Computed values

Ba₃P₂O₂Se₆ (P3̄m1) by MACE-MPA-0+D3(BJ) (machine-learned potential) → elastic tensor component C11 32.66 GPa, elastic tensor component C12 37.53 GPa, elastic tensor component C13 24.04 GPa, elastic tensor component C33 76.53 GPa, elastic tensor component C44 13.99 GPa
Ag2BiGaSe4 (I-4) by PBEsol (remark: doubtful: the cell is unstable against strain in DFT) → elastic tensor component C11 60.48 GPa, elastic tensor component C12 47.87 GPa, elastic tensor component C13 48.55 GPa, elastic tensor component C33 64.68 GPa, elastic tensor component C44 -8.05 GPa
PbZnSnS₃ (P3m1) by PBEsol (remark: doubtful: the cell is unstable against strain in DFT) → elastic tensor component C11 4.83 GPa, elastic tensor component C12 111.2 GPa, elastic tensor component C13 20.94 GPa, elastic tensor component C33 27.49 GPa, elastic tensor component C44 -61.25 GPa
TaSiCSn (R3m) by PBEsol (remark: doubtful: the cell is unstable against strain in DFT) → elastic tensor component C11 122.1 GPa, elastic tensor component C12 124.9 GPa, elastic tensor component C13 88.18 GPa, elastic tensor component C33 357.2 GPa, elastic tensor component C44 -141.2 GPa
GaSb₃N₃As (P3m1) by BEEF-vdW (remark: doubtful: the cell is unstable against strain in DFT) → elastic tensor component C11 73.45 GPa, elastic tensor component C12 43.77 GPa, elastic tensor component C13 13.07 GPa, elastic tensor component C33 26.02 GPa, elastic tensor component C44 -27.16 GPa
IrNiSb (P4/nmm) by PBEsol (remark: doubtful: the cell is unstable against strain in DFT) → elastic tensor component C11 245.9 GPa, elastic tensor component C12 175.3 GPa, elastic tensor component C13 173.9 GPa, elastic tensor component C33 299.0 GPa, elastic tensor component C44 -27.46 GPa
Pb2ZnSnTe4 (R-3m) by MACE-MPA-0 (machine-learned potential) → elastic tensor component C11 40.22 GPa, elastic tensor component C12 46.74 GPa, elastic tensor component C13 32.15 GPa, elastic tensor component C33 62.86 GPa, elastic tensor component C44 13.06 GPa
AgRbK₂OI₂ (I4mm) by LDA → elastic tensor component C11 28.07 GPa, elastic tensor component C12 4.38 GPa, elastic tensor component C13 12.29 GPa, elastic tensor component C33 47.83 GPa, elastic tensor component C44 -9.32 GPa
AgRhSe2 (R3m) by PET-OMAD-S (machine-learned potential) → elastic tensor component C11 114.4 GPa, elastic tensor component C12 69.37 GPa, elastic tensor component C13 77.81 GPa, elastic tensor component C33 104.3 GPa, elastic tensor component C44 -17.01 GPa
BePbCd₂S₄ (I4̄2m) by PBEsol (remark: doubtful: the cell is unstable against strain in DFT) → elastic tensor component C11 92.63 GPa, elastic tensor component C12 57.47 GPa, elastic tensor component C13 53.28 GPa, elastic tensor component C33 49.40 GPa, elastic tensor component C44 21.27 GPa
ordered MgSi₀.₅Sn₀.₅ (I4/mmm) by PET-MAD-S 1.6 (machine-learned potential) → elastic tensor component C11 56.65 GPa, elastic tensor component C12 64.72 GPa, elastic tensor component C13 24.53 GPa, elastic tensor component C33 111.3 GPa, elastic tensor component C44 11.02 GPa
RbPbIrH6 (F-43m) by SevenNet-0 (machine-learned potential) (remark: doubtful: the cell is unstable against strain in DFT) → elastic tensor component C11 37.49 GPa, elastic tensor component C12 14.16 GPa, elastic tensor component C44 -94.71 GPa
LuVSe₄ (I4₁/a) by PBEsol (remark: doubtful: the cell is unstable against strain in DFT) → elastic tensor component C11 100.4 GPa, elastic tensor component C12 59.67 GPa, elastic tensor component C13 50.78 GPa, elastic tensor component C33 85.51 GPa, elastic tensor component C44 10.25 GPa
LiRuBr₄ (I4̄) by PBEsol → elastic tensor component C11 10.81 GPa, elastic tensor component C12 6.29 GPa, elastic tensor component C13 9.36 GPa, elastic tensor component C33 21.88 GPa, elastic tensor component C44 -4.82 GPa
Mg₃Pt₂Ag (P4/mmm) by SevenNet-l3i5 (machine-learned potential) → elastic tensor component C11 81.65 GPa, elastic tensor component C12 83.48 GPa, elastic tensor component C13 81.01 GPa, elastic tensor component C33 104.0 GPa, elastic tensor component C44 40.01 GPa
MgAuCuSn (F4̄3m) by HSE03 (remark: doubtful: the cell is unstable against strain in DFT) → elastic tensor component C11 67.99 GPa, elastic tensor component C12 87.25 GPa, elastic tensor component C44 12.59 GPa
PbCr₂O₆ (P3̄1m) by SevenNet-l3i5 (machine-learned potential) (remark: doubtful: it relaxed to a cell whose proportions differ from the given one's by over 8%) → elastic tensor component C11 79.58 GPa, elastic tensor component C12 221.0 GPa, elastic tensor component C13 85.30 GPa, elastic tensor component C33 161.6 GPa, elastic tensor component C44 -32.40 GPa
NaTlSe2 (R3m) by PET-OMat-S (machine-learned potential) → elastic tensor component C11 36.91 GPa, elastic tensor component C12 45.56 GPa, elastic tensor component C13 13.86 GPa, elastic tensor component C33 62.92 GPa, elastic tensor component C44 6.65 GPa
LiZn2GaCd (I-4m2) by PBEsol (remark: doubtful: the cell is unstable against strain in DFT) → elastic tensor component C11 32.22 GPa, elastic tensor component C12 60.84 GPa, elastic tensor component C13 47.99 GPa, elastic tensor component C33 82.25 GPa, elastic tensor component C44 4.77 GPa
AlScGa (P6₃/mmc) by PET-OMat-S (machine-learned potential) → elastic tensor component C11 73.44 GPa, elastic tensor component C12 106.8 GPa, elastic tensor component C13 33.59 GPa, elastic tensor component C33 159.8 GPa, elastic tensor component C44 13.70 GPa
Ti2Pt2GeC (R3m) by LDA (remark: doubtful: the cell is unstable against strain in DFT) → elastic tensor component C11 258.1 GPa, elastic tensor component C12 158.7 GPa, elastic tensor component C13 139.7 GPa, elastic tensor component C33 286.3 GPa, elastic tensor component C44 3.63 GPa
TaRhAgCu (F4̄3m) by PET-OMat-S (machine-learned potential) (remark: doubtful: the cell is unstable against strain in DFT) → elastic tensor component C11 146.4 GPa, elastic tensor component C12 188.8 GPa, elastic tensor component C44 57.57 GPa
Au₃ZnGa₂ (P4/mmm) by MACE-MPA-0 (machine-learned potential) → elastic tensor component C11 91.08 GPa, elastic tensor component C12 71.20 GPa, elastic tensor component C13 79.06 GPa, elastic tensor component C33 138.7 GPa, elastic tensor component C44 4.11 GPa
Zr₂RhHg (P4/mmm) by LDA (remark: doubtful: the cell is unstable against strain in DFT) → elastic tensor component C11 141.4 GPa, elastic tensor component C12 160.7 GPa, elastic tensor component C13 159.1 GPa, elastic tensor component C33 175.9 GPa, elastic tensor component C44 33.47 GPa